o-HfO₂ (Pca2₁), Ti_Hf-Zr_Hf pair, charge +1, spin 1/2, about C1 symmetry, nucleus: Hf with 7 O at 2.09 to 2.23 Å, 2.14 Å from the atom with the most spin
functional: r²SCAN on HSE06 geometries
remark: a lower, rearranged state exists; the electron may be partly the host's own
∫(ρ↑ − ρ↓) dV over the atom's Voronoi cell: -0.009 electrons

4H-SiC (P6₃mc), point defect Rhᵢ, 4H polytype, charge 0, spin 1/2, about C1 symmetry, nucleus: Si with 4 C at 1.85 to 2.03 Å and 1 Rh at 2.26 Å, 1.97 Å from the atom with the most spin
functional: DD-PBE0 on HSE06 geometries
∫(ρ↑ − ρ↓) dV over the atom's Voronoi cell: 0.005 electrons

HfZrO4 (Pc), Al on Zr's site next to Ta on Hf's site, polar orthorhombic phase, Hf and Zr in alternate (001) planes, charge -1, spin 1/2, about C1 symmetry, nucleus: Hf with 7 O at 2.09 to 2.32 Å, 3.42 Å from the atom with the most spin
functional: hybrid DFT (HSE06)
∫(ρ↑ − ρ↓) dV over the atom's Voronoi cell: 0.008 electrons
d-orbital spin population in the atom's PAW sphere: 0.007 electrons

wurtzite AlN (P63mc), Y on Al's site next to interstitial N, charge +2, spin 1/2, about C1 symmetry, nucleus: Y with 6 N at 2.11 to 3.10 Å, part of the defect, 2.35 Å from the atom with the most spin
functional: r²SCAN on HSE06 geometries
∫(ρ↑ − ρ↓) dV over the atom's Voronoi cell: 0.009 electrons

α-Al2O3 (R-3c), C on Al's site next to Ge on Al's site, charge -1, spin 1/2, about C3 symmetry, nucleus: C with 3 O at 1.41 Å and 1 Ge at 1.91 Å, part of the defect, 1.91 Å from the atom with the most spin
functional: r²SCAN on HSE06 geometries
remark: this charge is never the stable one
∫(ρ↑ − ρ↓) dV over the atom's Voronoi cell: 0.028 electrons

zinc-blende GaAs (F4̄3m), B_Ga-V_As pair, charge 0, spin 1/2, about Cs symmetry, nucleus: Ga with 4 As at 2.45 to 2.49 Å, 3.92 Å from the atom with the most spin, mean of 2 alike
functional: PBEsol on HSE06 geometries
remark: this charge is never the stable one
∫(ρ↑ − ρ↓) dV over the atom's Voronoi cell: 0.006 electrons

diamond cubic Si, B_Si-Niᵢ pair, charge 0, spin 1/2, about Cs symmetry, nucleus: Ni with 1 B at 2.10 Å and 7 Si at 2.44 to 2.77 Å, part of the defect and with the most spin
functional: DD-PBE0 on HSE06 geometries
remark: another electronic state than HSE06's
∫(ρ↑ − ρ↓) dV over the atom's Voronoi cell: 0.169 electrons

monoclinic ZrO₂ (P2₁/c), point defect Ru_Zr, charge +1, spin 3/2, about C1 symmetry, nucleus: Ru with 6 O at 1.87 to 2.06 Å, part of the defect and with the most spin
functional: DD-PBE0 on HSE06 geometries
∫(ρ↑ − ρ↓) dV over the atom's Voronoi cell: 2.120 electrons